Calculated properties

rock-salt MgO with 2 Be for Mg in 16 formula units, one quasi-random cell, (001) film at 0% biaxial strain, space group Cm by r²SCAN+rVV10 (remark: not checked against measurements) → fractional contribution of oxygen to the valence band edge 0.97, relative contribution of O orbitals to the CB edge 0.50, relative contribution of Mg orbitals to the CB edge 0.39, relative contribution of Be orbitals to the CB edge 0.11
gas-phase dissociative ionization e⁻ + SnMe(OMe) → Sn(OMe)⁺ + CH3 + 2 e⁻ by B2GP-PLYP-D3(BJ)//ωB97X-D3(BJ) (remark: not checked against measurements) → reaction threshold energy from thermochemistry at 0 K 8.77 eV
amorphous phase of InGaZnO4 (3 K/ps quench), Zn atom (bonded to 4 O; 3.50 Å from the defect) at an O vacancy holding one H (charge -1; as H on metal; the missing O was bonded to 3 Ga; nearest metals Ga at 1.9 Å, Ga at 2.4 Å, Ga at 2.5 Å, Ga at 2.7 Å and Zn at 3.4 Å) by LAK on r²SCAN geometries (remark: such values missed their lab check; a learned potential made the glass; it may ionize in a larger cell; metals trap two of the electrons, and in HSE06 such forms are almost never as stable as charge +1) → electric quadrupole interaction constant C_Q(⁶⁷Zn) 30.1 MHz
non-polar Pbcn phase of Hf0.5Zr0.5O2 with 12.5% of the cations replaced by In and 12.5% by Nb, zero external stress, random alloy modelled by one Hf12Zr12In4Nb4O64 SQS by DFT (r2SCAN) (remark: not checked against measurements) → total energy difference with respect to the polar Pca2_1 polymorph 3.5 meV per formula unit
zircon-type hafnium silicate, interstitial H atom neighboring N on the O site, charge -1, spin 1/2, about C1 symmetry, nucleus: Si with 4 O at 1.61 to 1.63 Å, 3.68 Å from the atom with the most spin by DD-PBE0 on HSE06 geometries (remark: this charge is never the stable one; the isotropic part lacks core polarization) → ²⁹Si a_iso -1.43 MHz, b(²⁹Si) (A∥ = a + 2b) -1.06 MHz
hafnium oxide (P21/c), baddeleyite phase, a < b < c, β = 100°, equibiaxial tensile strain in the (010) plane, relaxed along the plane normal by DFT (r2SCAN) (remark: past the first instability in r2SCAN) → elastic strain energy per atom under a biaxial strain of 5% 53.7 meV per atom, elastic strain energy per atom under a biaxial strain of 6% 74.9 meV per atom, elastic strain energy per atom under a biaxial strain of 7% 96.4 meV per atom, elastic strain energy per atom under a biaxial strain of 8% 116.4 meV per atom
coherent epitaxial Pt film on Zn(0001), 2 monolayers by r²SCAN+rVV10 → electronic work function (EWF) 6.14 eV, minimum first-layer–substrate Zn distance 2.65 angstrom, Bader charge per atom in the first layer -0.19 e, top-layer spin magnetic moment per atom (Hirshfeld, absolute value) 0.00 μ_B, d-band center of the top layer relative to the Fermi level -2.53 eV
amorphous Ga-Zn oxide (Ga:Zn = 1:5), Zn atom (neighbours O at 1.93, 1.97 and 2.01 Å; nearest metal Zn at 2.93 Å; 1.97 Å from the defect) at an O vacancy (charge +1; the missing O was bonded to 2 Ga and 1 Zn; nearest metals Ga at 1.6 Å, Zn at 2.0 Å, Ga at 2.9 Å, Zn at 3.0 Å and Ga at 3.4 Å) by DFT (r2SCAN) (remark: not checked against measurements; a learned potential made the glass; the isotropic part lacks core polarization; this form is never the stable one in HSE06) → A_iso(⁶⁷Zn) 47.5 MHz, ⁶⁷Zn hyperfine tensor eigenvalue closest to zero 41.0 MHz, zinc-67 principal hyperfine parameter A of intermediate magnitude 42.5 MHz, ⁶⁷Zn HFC tensor principal value of greatest magnitude 59.0 MHz
hcp Ru(0001) / 1 atomic plane of hcp Ti(0001) / hcp Ru(0001) junction, stacking sequence from the bottom, 16:13:16 surface-cell match, coherency strain at most 1.5%, relative azimuthal rotation of close-packed rows between neighbours 14° then 14° by DFT (r2SCAN) (remark: an idealized interface) → interfacial separation between Ti and the overlying Ru 2.14 angstrom, shortest Ti–Ru bond length at the upper Ti/Ru interface 2.37 angstrom
HCl/RhAl(110) with mixed Al/Rh termination by rev-vdW-DF2 (remark: this method missed its lab check on binding energies; some starts fell apart, so it may be short-lived) → G_ads (harmonic), 10 Pa, 200 °C 0.67 eV, G_ads (harmonic), 10 Pa, 300 °C 0.86 eV, G_ads (harmonic), 10 Pa, 400 °C 1.05 eV
wurtzite gallium nitride (P63mc), Sb on the Ga site by G0W0@r²SCAN + r²SCAN relaxation energies (remark: the host's gap may be too narrow; not converged with the cell's size; not checked against measurements) → trap level Et − Ev (+1/+2) 2.68 eV, trap level Et − Ev (0/+1) 2.81 eV
N on O's site in amorphous Ga-Zn oxide (Ga:Zn = 1:2), at an O site originally bonded to Ga at 1.87 Å, Zn at 1.99 Å, Zn at 2.20 Å, Zn at 2.21 Å, Fermi level at the conduction band minimum, against ½N2 and ½O2 by DD-PBE0 (remark: a learned potential made the glass; not checked against measurements, and a related check on crystals missed; a single hole may be bound too weakly; one site in one model) → formation energy at charge 0 4.24 eV
dinickel boride (I4/mcm), r2SCAN lattice parameters and atomic positions by hybrid DFT (HSE06) → Sharvin conductance per unit area through the (001) plane 1.07 ×10¹⁵ S/m², Sharvin conductance per unit area through the (100) plane 0.835 ×10¹⁵ S/m², Sharvin conductance per unit area through the (110) plane 0.895 ×10¹⁵ S/m², Sharvin conductance per unit area through the (101) plane 1.03 ×10¹⁵ S/m², Sharvin conductance per unit area through the (111) plane 1.02 ×10¹⁵ S/m²
the reaction CH2C* → CH2* + C* on Si-terminated TaSi2(10-12) by rev-vdW-DF2 (remark: not checked against measurements; the surface itself rearranges) → reaction energy with each species adsorbed separately 0.61 eV
amorphous Si3N4 with 4.3 NH2 and 4.3 NH per nm², O atom (in O2; bonded to O, and to N of the surface) of reacted O2 (split into O (on N) and O (on Si)), coverage 0.86 per nm² by HSE06 ΔSCF on r²SCAN+rVV10 geometries (remark: its lab check passed, but had no case like this; one small patch, and a learned potential made the glass; the surface is metastable, as it has a lower form; other products may be lower; less sure, as electrons probably drifted into a level that the hole pulls down) → O 1s XPS peak position on a binding-energy scale zeroed at the adsorbate-free surface's vacuum level and calibrated with one measured line 537.43 eV
bixbyite indium oxide (Ia-3), vacant O site neighboring Zn on the In site, charge state +1, at the In site coordinated by 6 O at 2.13–2.23 Å by DFT (r2SCAN) → Bader charge of one In atom 4.0 Å from the defect center 1.93 e, Bader charge of one In atom 4.1 Å from the defect center 1.94 e, Bader charge of one In atom 4.2 Å from the defect center 1.95 e, Bader charge of one O atom 5.2 Å from the defect center -1.28 e